compound  space group  theory  remark  result
orthorhombic PrCo5P3  Pnma  r²SCAN  4f levels left out  calculated band gap 0.0 eV
monoclinic Ca2CoSbO6  P21/c  r2SCAN+U  -  density 5.12 g/cm³
orthorhombic NaTmGeO4  Pnma  r²SCAN  -  electrons per atom (filled shells, Tm 5d) 1.2; band centre from the valence band top (filled shells, Tm 5d) -2.32 eV; electrons per atom (filled shells, Ge 4s) 0.5; band centre from the valence band top (filled shells, Ge 4s) -6.14 eV; electrons per atom (filled shells, Ge 4p) 1.0; band centre from the valence band top (filled shells, Ge 4p) -3.35 eV
tetragonal Ce2PaO4Se  P4/mmm  r2SCAN+U  -  electrons per atom (filled shells, Ce 5d) 1.3; band centre from the Fermi level (filled shells, Ce 5d) -5.59 eV; electrons per atom (filled shells, Ce 4f) 1.2; band centre from the Fermi level (filled shells, Ce 4f) -1.63 eV; electrons per atom (filled shells, Pa 6d) 1.4; band centre from the Fermi level (filled shells, Pa 6d) -6.62 eV